First-principles data

SnGe5S3Se3, isolated sheet
functional: HSE06
remark: doubtful: it includes the strain energy of another functional's geometry
energy of mixing from Sn2SSe and Ge2SSe as such sheets: -5.045 meV/atom